Calculated properties

According to DFT-HSE06, a Si dangling bond (backed by three O) near the interface of SiO2 on the polar faces of 4H-SiC (4.6 Å into the amorphous SiO2 from interface 1, the Si face, (0001), of 4H-SiC against SiO2, total charge 0, reaction: Si-H + NH3 → Si-NH2 + H2) (remark: one path at one site in one model; an end point may not be fully relaxed; the path dips below its start; not checked against measurements) has an energy of the initial state with respect to a lone neutral passivated site and a free NH3 molecule of 0.19 eV.
According to DFT-r2SCAN, a Si dangling bond (backed by three Si, a model of the Pb1 centre) near the interface of Si(001) surface covered with SiO2 (0.6 Å into the Si from interface 2, total charge 0, reaction: Si-H + NH3 → Si-NH2 + H2) (remark: one path at one site in one model; an end point may not be fully relaxed; the path dips below its start; not checked against measurements) has an energy of the initial state with respect to a lone neutral passivated site and a free NH3 molecule of 0.92 eV.
At the RPBE level, Si• with Ge, O and Si back bonds near the interface of HfO2/SiO2 on Si0.75Ge0.25(001) coherently strained to Si (0.6 Å into the Si0.75Ge0.25 from interface 1, the upper (001) face of Si0.75Ge0.25 against SiO2, total charge 0, reaction: Si-H + NH3 → Si-NH2 + H2) (remark: one path at one site in one model; an end point may not be fully relaxed; not checked against measurements) shows an energy of the initial state with respect to a lone neutral passivated site and a free NH3 molecule of -1.25 eV and a transition-state energy relative to the isolated neutral passivated site and gas-phase NH3 of 2.49 eV.
At the DFT-r2SCAN level, a Si dangling bond (backed by two Si and one O) near the interface of HfO2/SiO2 on Si(001) (0.6 Å into the Si from interface 1, the upper (001) face of Si against SiO2, total charge 0, reaction: Si-H + NH3 → Si-NH2 + H2) (remark: one path at one site in one model; an end point may not be fully relaxed; not checked against measurements) shows an energy of the initial state with respect to a lone neutral passivated site and a free NH3 molecule of 0.40 eV, a transition-state energy relative to the isolated neutral passivated site and gas-phase NH3 of 1.80 eV and a relative energy of the final state (zero = neutral passivated site alone + NH3 gas) of 0.34 eV.